MgCu2-type ScAl2 by DFT (r2SCAN) → mean density of states in a window of roughly ±0.4 eV centred on E_F 0.500 states/eV per atom
Zr3CoNi2Al3 (P-62m) by DFT-PBEsol → mean density of states in a window of roughly ±0.4 eV centred on E_F 0.711 states/eV per atom, Hill shear modulus 53.35 GPa, aggregate Young's modulus Y (VRH) 143.1 GPa, C11 224.7 GPa, C12 88.98 GPa, C13 139.6 GPa